Simulation summary

Formula, Symmetry, System, Method, Result
GaTe, -, "two-dimensional crystal, two monolayers stacked with a 180° twist, tellurium above tellurium", HSE06@PBE, conduction band minimum below the vacuum level 3.64 eV
NbSSe, -, two-dimensional crystal, LDA, calculated E_gap 0.00 eV
PtPdTe₂Se₂, P2/m, 1/1 SL, PBE+D3(BJ), N(E) within ~0.4 eV of EF 0.412 states/eV per atom
Zn₆SSe₅, Cm, -, r2SCAN, unit-cell parameter a 6.878 Å; unit cell dimension b 11.92 Å; c lattice constant 6.880 Å; volumetric mass density 5.114 g/cm3; ⟨dNN⟩ 2.403 Å; conventional-cell β 109.4 degrees
Pt2BiSn, P-6m2, -, PBEsol, average volume per atom 21.3 Å³/atom
ordered Hf₁.₅Zr₁.₅CN, R3, 2/2 SL, PBEsol, enthalpy of formation -1.17 eV per atom
TaVCN, Pmm2, 2/2 SL, PET-OMat-S (machine-learned potential), polycrystalline shear modulus in the Voigt-Reuss-Hill approximation 186.5 GPa; Young's modulus E in the Hill approximation 465.9 GPa; Voigt-Reuss-Hill Poisson ratio ν_VRH 0.249; isotropic aggregate VP 7.269 km/s; transverse elastic wave velocity in the polycrystal 4.204 km/s; Debye temperature ΘD from the average sound velocity 641.8 K
PdNiGeSi, Pmm2, -, SevenNet-0 (machine-learned potential), Debye temperature ΘD from the average sound velocity 242.9 K